First-principles data

- orthorhombic magnesium germanium nitride (100) surface, 8.3 Å film: PBE specific surface energy 1.57 J/m²
- ordered SrHf0.5Ti0.5O3 (100) surface (I4/m), 8.4 Å film: PBEsol specific surface energy 1.22 J/m²
- ordered Ga0.5Sc0.5N (11-20) surface (R3m), 6.6 Å film: PBEsol specific surface energy 1.49 J/m²
- L10 PtNi (P4/mmm), (110) surface, 9.5 Å film: SevenNet-0 (machine-learned potential) specific surface energy 2.03 J/m²
- In2AlN3 (100) surface (Cmc2_1), 5.1 Å film: PET-OMat-S (machine-learned potential) specific surface energy 1.49 J/m²
- CuGaOS (11-20) surface (P3m1), 5.2 Å film: MACE-MPA-0 (machine-learned potential) specific surface energy 0.09 J/m²
- NiAs-type chromium monotelluride (11-20) surface (P6_3/mmc), 4.0 Å film: SevenNet-0 (machine-learned potential) specific surface energy 0.29 J/m²
- CuPt-ordered InSb0.5As0.5 (11-20) surface (R3m), 4.4 Å film: WC specific surface energy 0.40 J/m²